Task: estimate the revPBE result for In₂PAs in P-4m2, No. 115.
Answer: min. optical phonon freq. at Γ (imag. as negative) 59.05 cm⁻¹